When Ti2NbSiGe5 (C2) is calculated with HSE06 hybrid DFT, the E_f is -0.45 eV/atom. When BaCaPCl (R3m) is calculated with r2SCAN meta-GGA, the E_f is -1.90 eV/atom. When ZrAuSn (Pnma) is calculated with PET-MAD-S 1.6 (machine-learned potential) (remark: doubtful: it relaxed to a cell whose proportions differ from the given one's by over 8%), the E_f is -0.50 eV/atom. We ran LAK on K2SiAsP (Ima2) (remark: doubtful: it includes the strain energy of another functional's geometry) and found that its E_f is -0.57 eV/atom. We ran r²SCAN+D3(BJ) on YOI (P4/nmm) and found that its E_f is -3.18 eV/atom. When Sc6C (P-31m) is calculated with DFT-LDA, the E_f is -0.15 eV/atom. We ran MS-B86bl on Mo3Zn (Pm-3n) and found that its E_f is 0.05 eV/atom. When TaNi6Cd (P4/mmm) is calculated with PET-OMat-S (machine-learned potential), the E_f is -0.17 eV/atom. We ran HSE06 hybrid DFT on TiTe (P-6m2) (remark: doubtful: it includes the strain energy of another functional's geometry) and found that its E_f is -0.72 eV/atom. We ran SevenNet-l3i5 (machine-learned potential) on Mg2CdGeS4 (Cm) (remark: doubtful: it includes the strain energy of another functional's geometry) and found that its E_f is -0.85 eV/atom. We ran PET-OMat-S (machine-learned potential) on Mn3GaVSe8 (R3m) and found that its E_f is -0.55 eV/atom. We ran PET-OMat-S (machine-learned potential) on Sn5S2Se2Te (C2/m) and found that its E_f is -0.38 eV/atom. We ran HSE06 hybrid DFT on Lu6Se5 (C2/m) and found that its E_f is -1.56 eV/atom. We ran DFT (PBEsol) on NbMn2Fe (P4/mmm) and found that its E_f is 0.07 eV/atom. We ran DFT (PBEsol) on Hg4SSe3 (Pmm2) and found that its E_f is -0.20 eV/atom. We ran r2SCAN meta-GGA on Li2CuAsS4 (I-42m) and found that its E_f is -0.73 eV/atom. We ran MS-B86bl on CsIn5S8 (C2/m) (remark: doubtful: it includes the strain energy of another functional's geometry) and found that its E_f is -0.62 eV/atom. When La2NiSi3 (P-62m) is calculated with r2SCAN meta-GGA, the E_f is -0.71 eV/atom. When Ba4AsI5 (Immm) is calculated with PET-OMAD-S (machine-learned potential), the E_f is -1.75 eV/atom. We ran DFT (PBEsol) on La5Si2O12 (C2/m) and found that its E_f is -3.15 eV/atom. We ran PET-OMAD-S (machine-learned potential) on Li2HgSiSe4 (Ama2) and found that its E_f is -0.71 eV/atom. We ran r2SCAN meta-GGA on Sr3Sn2GeF18 (R32) and found that its E_f is -3.31 eV/atom. We ran r²SCAN+rVV10 on RePtSe2Te2 (P-3m1) and found that its E_f is -0.09 eV/atom. We ran HSE06 hybrid DFT on Sn3GeSi2 (C222) and found that its E_f is 0.11 eV/atom. We ran DFT-LDA on Zn2SiSe4 (Fd-3m) and found that its E_f is -0.34 eV/atom. When Ru2CoAl4 (P4/mmm) is calculated with r²SCAN-L, the E_f is -0.56 eV/atom. When AgHf2N3 (P-3m1) is calculated with DFT (PBEsol), the E_f is -1.20 eV/atom. When Mg2Zn5S4Se3 (R3m) is calculated with DFT (PBEsol), the E_f is -0.89 eV/atom. We ran DFT (PBEsol) on LaCu3As2 (P-3m1) and found that its E_f is -0.55 eV/atom. We ran r2SCAN meta-GGA on Ca3Mg3In2Ga (P-62m) and found that its E_f is -0.42 eV/atom. We ran MACE-MPA-0 (machine-learned potential) on SrIn6Zn4 (P-6m2) and found that its E_f is -0.09 eV/atom. When V2CrRh5 (Cm) is calculated with OFR2 (remark: doubtful: it includes the strain energy of another functional's geometry), the E_f is -0.27 eV/atom.